Calculated properties

formula; space group; functional; result
C20H20Br4I2N4; P-1; r²SCAN + SOC; "spin splitting of the valence band 0.00 meV; VB spin-splitting coefficient α 0.00 eV Å; conduction-electron spin splitting 0.00 meV; conduction-band spin-splitting coefficient α 0.00 eV Å"
C20H22N2O10S2Zn; C2/m; r²SCAN + SOC; "spin splitting of the valence band 0.00 meV; VB spin-splitting coefficient α 0.00 eV Å; conduction-electron spin splitting 0.00 meV; conduction-band spin-splitting coefficient α 0.00 eV Å"
strontium scandium gallium telluride (Sr2ScGaTe5); Cmc2_1; r²SCAN + SOC; "spin splitting of the valence band 0.00 meV; VB spin-splitting coefficient α 0.10 eV Å; conduction-electron spin splitting 14 meV; conduction-band spin-splitting coefficient α 0.69 eV Å"
lead bismuth indium chloride (PbBiInCl6); P-31c; r²SCAN + SOC; "spin splitting of the valence band 0.00 meV; VB spin-splitting coefficient α 0.00 eV Å; conduction-electron spin splitting 0.00 meV; conduction-band spin-splitting coefficient α 0.00 eV Å"
Ge2 K2 O6 Th1; C2/m; r²SCAN + SOC; "spin splitting of the valence band 0.00 meV; VB spin-splitting coefficient α 0.00 eV Å; conduction-electron spin splitting 0.00 meV; conduction-band spin-splitting coefficient α 0.00 eV Å"
silver scandium iodide (AgScI4); P2/m; r²SCAN + SOC; "spin splitting of the valence band 0.00 meV; VB spin-splitting coefficient α 0.00 eV Å; conduction-electron spin splitting 0.00 meV; conduction-band spin-splitting coefficient α 0.00 eV Å"
H1 P1 Ra1; R3m; r²SCAN + SOC; "spin splitting of the valence band 0.00 meV; conduction-electron spin splitting 4 meV; conduction-band spin-splitting coefficient α 0.21 eV Å"
CdS2O6F2; P-3; r²SCAN + SOC; "spin splitting of the valence band 0.00 meV; VB spin-splitting coefficient α 0.00 eV Å; conduction-electron spin splitting 0.00 meV; conduction-band spin-splitting coefficient α 0.00 eV Å"
yttrium zirconium oxide (Y2ZrO5); Pnma; r²SCAN + SOC; "spin splitting of the valence band 0.00 meV; VB spin-splitting coefficient α 0.00 eV Å; conduction-electron spin splitting 0.00 meV; conduction-band spin-splitting coefficient α 0.00 eV Å"
Ag2 Br1 N1 O3; Pnma; r²SCAN + SOC; "spin splitting of the valence band 0.00 meV; VB spin-splitting coefficient α 0.00 eV Å; conduction-electron spin splitting 0.00 meV; conduction-band spin-splitting coefficient α 0.00 eV Å"
Hg1 K2 Se2 Sn1 Te2; Fmm2; r²SCAN + SOC; "spin splitting of the valence band 9 meV; conduction-electron spin splitting 4 meV; conduction-band spin-splitting coefficient α 0.24 eV Å"
C20H10Cl2N2; C2/c; r²SCAN + SOC; "spin splitting of the valence band 0.00 meV; VB spin-splitting coefficient α 0.00 eV Å; conduction-electron spin splitting 0.00 meV; conduction-band spin-splitting coefficient α 0.00 eV Å"
HgSb4Se7; P-3m1; r²SCAN + SOC; "spin splitting of the valence band 0.00 meV; VB spin-splitting coefficient α 0.00 eV Å; conduction-electron spin splitting 0.00 meV; conduction-band spin-splitting coefficient α 0.00 eV Å"
Rb3La2InS6; C2/m; r²SCAN + SOC; "spin splitting of the valence band 0.00 meV; VB spin-splitting coefficient α 0.00 eV Å; conduction-electron spin splitting 0.00 meV; conduction-band spin-splitting coefficient α 0.00 eV Å"
Al1 Hg1 I1 O6; P-31c; r²SCAN + SOC; "spin splitting of the valence band 0.00 meV; VB spin-splitting coefficient α 0.00 eV Å; conduction-electron spin splitting 0.00 meV; conduction-band spin-splitting coefficient α 0.00 eV Å"
Br4 Hf1 I2 K2; I4/mmm; r²SCAN + SOC; "spin splitting of the valence band 0.00 meV; VB spin-splitting coefficient α 0.00 eV Å; spin-orbit split-off energy of the conduction band 0.29 eV; conduction-electron spin splitting 0.00 meV; conduction-band spin-splitting coefficient α 0.00 eV Å"
C5H12ClN; P2_1/c; r²SCAN + SOC; "spin splitting of the valence band 0.00 meV; VB spin-splitting coefficient α 0.00 eV Å; conduction-electron spin splitting 0.00 meV; conduction-band spin-splitting coefficient α 0.00 eV Å"
Br1 S2 Ta1; Cmcm; r²SCAN + SOC; "spin splitting of the valence band 0.00 meV; VB spin-splitting coefficient α 0.00 eV Å; conduction-electron spin splitting 0.00 meV; conduction-band spin-splitting coefficient α 0.00 eV Å"
Nb2 Si1 Te4; P-1; r²SCAN + SOC; "spin splitting of the valence band 0.00 meV; VB spin-splitting coefficient α 0.00 eV Å; conduction-electron spin splitting 0.00 meV; conduction-band spin-splitting coefficient α 0.00 eV Å"
Rb2MgThTe4; P2/m; r²SCAN + SOC; "spin splitting of the valence band 0.00 meV; VB spin-splitting coefficient α 0.00 eV Å; conduction-electron spin splitting 0.00 meV; conduction-band spin-splitting coefficient α 0.00 eV Å"
lithium hafnium fluoride (Li2HfF6); P-31m; r²SCAN + SOC; "spin splitting of the valence band 0.00 meV; VB spin-splitting coefficient α 0.00 eV Å; spin-orbit split-off energy of the conduction band 0.39 eV; conduction-electron spin splitting 0.00 meV; conduction-band spin-splitting coefficient α 0.00 eV Å"
cesium sodium arsenide (Cs2NaAs7); P2_1/c; r²SCAN + SOC; "spin splitting of the valence band 0.00 meV; VB spin-splitting coefficient α 0.00 eV Å; conduction-electron spin splitting 0.00 meV; conduction-band spin-splitting coefficient α 0.00 eV Å"
LaAg3(CN)6·3H2O; P6_3/mcm; r²SCAN + SOC; "spin splitting of the valence band 0.00 meV; VB spin-splitting coefficient α 0.00 eV Å; conduction-electron spin splitting 0.00 meV; conduction-band spin-splitting coefficient α 0.00 eV Å"
C14H8N2; C2/c; r²SCAN + SOC; "spin splitting of the valence band 0.00 meV; VB spin-splitting coefficient α 0.00 eV Å; conduction-electron spin splitting 0.00 meV; conduction-band spin-splitting coefficient α 0.00 eV Å"